Compound	Symmetry	Theory	Result
Mg2NiIrGe2	Ibam	r2SCAN	ε2^inter(0.5 eV) 83; ε2^inter(0.75 eV) 37; ε2^inter(1 eV) 21; ε2^inter(1.25 eV) 14; ε2^inter(1.5 eV) 14; ε2^inter(2 eV) 13
AgAuZn6	R-3	r2SCAN	ε2^inter(0.5 eV) 49; ε2^inter(0.75 eV) 37; ε2^inter(1 eV) 36; ε2^inter(1.25 eV) 27; ε2^inter(1.5 eV) 34; ε2^inter(2 eV) 28
ZrCr2	I4_1/amd	r2SCAN	ε2^inter(3 eV) 16; ε2^inter(5 eV) 10
HfZr5C5	C2/m	r2SCAN	ε2^inter(0.5 eV) 30; ε2^inter(0.75 eV) 20; ε2^inter(1 eV) 21; ε2^inter(1.25 eV) 20; ε2^inter(1.5 eV) 22; ε2^inter(2 eV) 17